Simulation summary

With HSE06@PBE, we obtain for monoclinic GaAlN2 (space group No. 8) (biaxially strained by -0.8% in the (001) plane) a calculated band gap of 4.35 eV. With BEEF-vdW, we obtain for hexagonal CaAuBi (space group No. 194) (external pressure of 4 GPa) a calculated band gap of 0.00 eV. With DFT-HSE06, we obtain for GeSe2 (space group I-42d) (+0.8% biaxial strain in the (001) plane) a calculated band gap of 2.67 eV. In experiments on unstrained GeSe2 (amorphous), the optical gap is 2.2 eV (optical absorption). Calculations on orthorhombic Nb2MnIr3 (space group No. 65) (120° spiral magnetic order) with DFT (LDA) yield a calculated band gap of 0.00 eV. With RS-DDH, we obtain for tetragonal CClN (space group No. 107) (external pressure of 6 GPa) a calculated band gap of 7.33 eV. Calculations on BaSrRhH5 (space group Imm2) with DFT-HSE06 (remark: doubtful: the k-points may have missed a band edge, or a crossing of bands) yield a calculated band gap of 1.02 eV. With HSE06+D3, we obtain for monoclinic C8H8N4O2 (space group No. 14) (external pressure of 1.5 GPa) a calculated band gap of 5.57 eV. With DFT (LDA), we obtain for Ar (space group R-3m) (at 2 GPa) a calculated band gap of 8.35 eV. In experiments on Ar (solid, Fm-3m) at ambient pressure, the band gap is 14.16 eV (4.2 K, exciton absorption series limit). Calculations on Zn3SnS4 (space group Pm-3m) with TASK yield a calculated band gap of 0.00 eV. With DFT-PBEsol, we obtain for Ni4P2O9 (space group Pnma) a calculated band gap of 0.19 eV. Calculations on orthorhombic SrAsF (space group No. 63) (fixed BaAsF cell) with DFT-HSE06 yield a calculated band gap of 0.00 eV. With DFT-HSE06, we obtain for orthorhombic Au2CdGeS4 (space group No. 31) (fixed Ag2CdGeS4 cell) a calculated band gap of 2.04 eV. Calculations on BaF2 (space group P4/nmm) (-1% uniaxial strain along [110]) with DD-r2SCANH+SOC yield a calculated band gap of 11.25 eV. Measurements on unstrained BaF2 (phase not stated) find a band gap of 10.75 eV (4.2 K, direct, from n = 1, 2 exciton series extrapolation, exciton series in ε2). With B1WC, we obtain for tetragonal Ba2CaNAs (space group No. 123) a calculated band gap of 0.34 eV. With DFT-HSE06, we obtain for rhombohedral Sc6WO12 (space group No. 148) (biaxially strained by +1.2% in the (0001) plane) a calculated band gap of 4.70 eV. Calculations on monoclinic Sr4Ca2SnGeSe8 (space group No. 12) with DFT-HSE06 yield a calculated band gap of 2.29 eV. Calculations on a two-dimensional structure of SnZnSe2 (biaxial in-plane strain ε = +2.4%) with HSE06@PBE yield a calculated band gap of 1.64 eV. With DFT-HSE06, we obtain for orthorhombic Ti4MoGeSi2 (space group No. 44) (biaxially strained by +1.2% in the (001) plane) a calculated band gap of 0.00 eV. With r2SCAN+rVV10, we obtain for monoclinic C9H6CrO3 (space group No. 11) a calculated band gap of 3.31 eV. Calculations on monoclinic Ba4Au2SbP (space group No. 10) with DFT-r2SCAN yield a calculated band gap of 0.51 eV. With DFT-HSE06, we obtain for rhombohedral Mg4ZnS5 (space group No. 160) (uniaxially strained by -0.75% along [11-20]) a calculated band gap of 3.89 eV. With LAK, we obtain for In4AlP4Sb (space group Imm2) (+1.5% biaxial strain in the (001) plane) a calculated band gap of 0.81 eV. Calculations on palmierite-type Ba3V2O8 with DFT (LDA) yield a calculated band gap of 3.64 eV. In experiments on Ba3V2O8 (R-3m), the optical gap is 4.0 eV (rhombohedral, fundamental absorption boundary, optical absorption). With RS-DDH, we obtain for monoclinic Al7N2P2As3 (space group No. 8) (fixed Ga7N2P2As3 cell) a calculated band gap of 1.68 eV.